Calculated properties

With LDA, we obtain for vanadium substituting for Nb in a sheet of NbOBr₂ (1 in every 8 substituted) an E_vac − E_VBM of 5.62 eV.
Measurements on CdTe (F-43m) find an ionisation energy of 5.9 eV (photoemission threshold). Calculations on the (100) surface of CdTe [Pmmn] (11.5 Å film) with PBEsol+D3 yield an E_vac − E_VBM of 5.46 eV.
With r2SCAN, we obtain for the (112̄0) facet of magnesium cadmium mercury telluride (MgCdHg₂Te₄) [R3m] (4.6-Å-thick slab) an E_vac − E_VBM of 5.50 eV.
With SOGGA, we obtain for the (100) facet of rubidium magnesium silver telluride (RbMgAgTe₂) [I4̄m2] (9.0-Å-thick slab) an E_vac − E_VBM of 4.17 eV.
With HSE06+D3, we obtain for a freestanding sheet of Ga₂TeSe [P6₃mc] (layer count 3) (remark: doubtful) an E_vac − E_VBM of 5.96 eV.
Calculations on a thin (010)-oriented layer of strontium yttrium gold selenide (SrYAuSe₃) (~8 Å thick, indexed on the ordered crystal's axes, outermost Se replaced by Te) with rev-vdW-DF2 yield an E_vac − E_VBM of 5.20 eV.
Calculations on the (010) facet of Ag₂Cr₂SbS₆ [C2/m] (10.7-Å-thick slab) with PBEsol yield an E_vac − E_VBM of 5.11 eV.
With HSE06, we obtain for the (100) facet of MgBaAsF [P4/nmm] (6.5-Å-thick slab) an E_vac − E_VBM of 3.91 eV.